First-principles data

We ran r2SCAN+rVV10 on Ca2NiGe [R3m] and found that its E_exfol is 48.4 meV/Å^2, its exfoliation energy is 174 meV/atom, its N(E_F) of the monolayer is 0.49 per eV per atom, its monolayer work function is 2.85 eV and its monolayer thickness t (top to bottom atomic plane) is 3.51 Å.

When Ba3AgIn [Cmcm] is calculated with r2SCAN+rVV10, the E_exfol is 39.3 meV/Å^2, the exfoliation energy is 139 meV/atom, the N(E_F) of the monolayer is 0.73 per eV per atom, the monolayer work function is 2.59 eV and the monolayer thickness t (top to bottom atomic plane) is 7.96 Å.

When C12H10Mn2N4O10 [P21/c] is calculated with r2SCAN+rVV10, the E_exfol is 38.4 meV/Å^2, the exfoliation energy is 61 meV/atom, the single-layer ionisation potential is 4.54 eV and the monolayer electron affinity is 2.99 eV.

We ran r2SCAN+rVV10 on Lu(OH)2Cl [P21/m] and found that its E_exfol is 49.2 meV/Å^2, its exfoliation energy is 88 meV/atom, its single-layer ionisation potential is 7.53 eV, its monolayer electron affinity is 2.63 eV and its monolayer thickness t (top to bottom atomic plane) is 5.26 Å.

We ran r2SCAN+rVV10 on Cr1 Pa1 Te4 [C2/m] and found that its E_exfol is 18.4 meV/Å^2, its exfoliation energy is 87 meV/atom and its interlayer binding energy for an energetically more favourable stacking is 19.0 meV/Å^2.

When ordered Ba0.5Sr0.5Al [Cmcm] is calculated with r2SCAN+rVV10, the E_exfol is 39.0 meV/Å^2, the exfoliation energy is 174 meV/atom, the interlayer binding energy for an energetically more favourable stacking is 39.4 meV/Å^2, the N(E_F) of the monolayer is 0.85 per eV per atom and the monolayer work function is 2.59 eV.

When F4 Ge1 Zn1 [C2/c] is calculated with r2SCAN+rVV10, the E_exfol is 11.7 meV/Å^2, the exfoliation energy is 23 meV/atom, the interlayer binding energy for an energetically more favourable stacking is 14.1 meV/Å^2, the single-layer ionisation potential is 6.80 eV and the monolayer electron affinity is 2.66 eV.

We ran r2SCAN+rVV10 on Cl6 Ir1 Rh1 [C2] and found that its E_exfol is 14.6 meV/Å^2, its exfoliation energy is 57 meV/atom and its single-layer ionisation potential is 6.67 eV.

We ran r2SCAN+rVV10 on PbI2 [P-3m1] and found that its E_exfol is 11.4 meV/Å^2, its exfoliation energy is 68 meV/atom and its single-layer ionisation potential is 6.62 eV.

We ran r2SCAN+rVV10 on Ag1 As1 P2 Se6 [R-3] and found that its E_exfol is 16.4 meV/Å^2, its exfoliation energy is 59 meV/atom, its interlayer binding energy for an energetically more favourable stacking is 16.9 meV/Å^2, its single-layer ionisation potential is 5.68 eV and its monolayer electron affinity is 3.97 eV.

When O3 Os1 Tl1 [R-3] is calculated with r2SCAN+rVV10, the E_exfol is 19.8 meV/Å^2, the exfoliation energy is 48 meV/atom, the single-layer ionisation potential is 4.48 eV and the monolayer electron affinity is 3.19 eV.

We ran r2SCAN+rVV10 on LiOH [P4/nmm] and found that its E_exfol is 20.1 meV/Å^2, its exfoliation energy is 41 meV/atom, its single-layer ionisation potential is 5.44 eV, its monolayer electron affinity is 0.75 eV and its monolayer thickness t (top to bottom atomic plane) is 3.59 Å.

We ran r2SCAN+rVV10 on ordered Hg0.5Cd0.5S [P21/m] and found that its E_exfol is 32.6 meV/Å^2, its exfoliation energy is 102 meV/atom, its single-layer ionisation potential is 5.92 eV and its monolayer electron affinity is 4.43 eV.

We ran r2SCAN+rVV10 on C20H16N4O16Yb2 [P-1] and found that its E_exfol is 48.5 meV/Å^2, its exfoliation energy is 40 meV/atom and its single-layer ionisation potential is 5.48 eV.

When Co1 Fe1 Se2 [P-4m2] is calculated with r2SCAN+rVV10, the E_exfol is 21.7 meV/Å^2, the exfoliation energy is 79 meV/atom, the vacuum level shift ΔE_vac across the layer is 0.21 eV and the monolayer thickness t (top to bottom atomic plane) is 2.95 Å.

We ran r2SCAN+rVV10 on Ag2 Br8 Ru1 Tl1 [P2/m] and found that its E_exfol is 14.2 meV/Å^2, its exfoliation energy is 65 meV/atom, its monolayer work function is 5.93 eV, its monolayer thickness t (top to bottom atomic plane) is 3.13 Å and its bulk interlayer spacing is 5.96 Å.

We ran r2SCAN+rVV10 on Co1 Ir1 Sr2 [R3m] and found that its E_exfol is 45.9 meV/Å^2, its exfoliation energy is 168 meV/atom, its N(E_F) of the monolayer is 0.74 per eV per atom, its monolayer work function is 2.94 eV and its net moment μ_net of the free-standing layer is 2.53 μB per formula unit.

We ran r2SCAN+rVV10 on Al1 In1 S2 Se1 [Cmc21] and found that its E_exfol is 16.4 meV/Å^2, its exfoliation energy is 39 meV/atom, its single-layer ionisation potential is 7.04 eV and its monolayer electron affinity is 4.46 eV.

When KTaOI4 [C2] is calculated with r2SCAN+rVV10, the E_exfol is 15.5 meV/Å^2, the exfoliation energy is 72 meV/atom, the single-layer ionisation potential is 6.01 eV and the monolayer electron affinity is 4.91 eV.

We ran r2SCAN+rVV10 on Cu1 I1 La1 P1 [R-3m] and found that its E_exfol is 15.0 meV/Å^2, its exfoliation energy is 28 meV/atom and its interlayer binding energy for an energetically more favourable stacking is 15.3 meV/Å^2.

When W2O3I4 [P2/m] is calculated with r2SCAN+U+rVV10, the E_exfol is 15.8 meV/Å^2, the exfoliation energy is 51 meV/atom, the monolayer work function is 5.28 eV, the monolayer thickness t (top to bottom atomic plane) is 5.46 Å and the monolayer strain on release from the crystal is 0.0 %.

When Cr1 F6 O2 Sb1 [P-1] is calculated with r2SCAN+U+rVV10, the E_exfol is 15.3 meV/Å^2, the exfoliation energy is 38 meV/atom and the single-layer ionisation potential is 8.91 eV.

We ran r2SCAN+rVV10 on At1 Bi1 Cl2 [C2/m] and found that its E_exfol is 11.4 meV/Å^2, its exfoliation energy is 64 meV/atom and its single-layer ionisation potential is 6.86 eV.

We ran r2SCAN+rVV10 on ordered CdBr0.5Cl1.5 [Pm] and found that its E_exfol is 11.9 meV/Å^2, its exfoliation energy is 51 meV/atom, its vacuum level shift ΔE_vac across the layer is 0.08 eV, its monolayer thickness t (top to bottom atomic plane) is 3.05 Å and its monolayer strain on release from the crystal is -0.2 %.